1. AgNb2C (P6_3/mmc, #194): hybrid DFT (HSE06) incompressibility 158 GPa
2. Al2Pt2LaSc (P-3m1, #164): DFT-PBEsol incompressibility 104 GPa
3. LaIrCuZn (R3m): DFT-PBEsol incompressibility 92 GPa
4. AlInB2SbP3 (Pmm2, #25): PET-MAD-S 1.6 (machine-learned potential) incompressibility 93 GPa
5. Cd3BeTeS3 (R3m, #160): PBEsol+D3 incompressibility 66 GPa
6. CrGe2 (P6222): SevenNet-l3i5 (machine-learned potential) incompressibility 130 GPa
7. La2TeS (R3m, #160): DFT-PBEsol incompressibility 72 GPa
8. BaYB2O6 (R-3): DFT-PBEsol incompressibility 78 GPa
9. MgPbF6 (Fm-3m): PET-MAD-S 1.6 (machine-learned potential) incompressibility 79 GPa
10. InFrTe2 (P6_3/mmc, #194): PET-MAD-S 1.6 (machine-learned potential) incompressibility 29 GPa
11. GaAlAsBi (P3m1, #156): DFT (r2SCAN) incompressibility 56 GPa
12. GeAlSbSe (P3m1, #156): DFT (LDA) incompressibility 30 GPa
13. RhMo2Nb2Ta (I4mm, #107): PET-MAD-S 1.6 (machine-learned potential) incompressibility 185 GPa
14. CaTiCu2Ge (I-4m2): HISS incompressibility 85 GPa
15. Rb2BeO2 (I4/mmm): BEEF-vdW incompressibility 25 GPa
16. LaCuZn2Al (Imm2): DFT-PBEsol incompressibility 84 GPa
17. ZrTa3Al2C2 (P3m1): DFT-PBEsol incompressibility 186 GPa
18. Li2TaNbO6 (R3): PET-OMAD-S (machine-learned potential) incompressibility 120 GPa
19. Ru2TaMg (P4/mmm, #123): DFT-PBEsol incompressibility 183 GPa
20. LuSbBr6 (C2, #5): MACE-MPA-0+D3(BJ) (machine-learned potential) incompressibility 10 GPa
21. Au5Pd3Pt4 (Cm, #8): DFT-PBEsol incompressibility 219 GPa
22. Fe2SnSi3 (I4mm): DFT-PBEsol incompressibility 160 GPa
23. HfTiW6 (Cmmm): DFT-PBEsol incompressibility 258 GPa
24. GaSiSb (P-3m1, #164): hybrid DFT (HSE06) incompressibility 63 GPa